Formula	Symmetry	Functional	States at the Fermi level [per eV per atom]
C1 Ga2 N1 Zr4	P$\bar{3}$m1	r2SCAN	0.33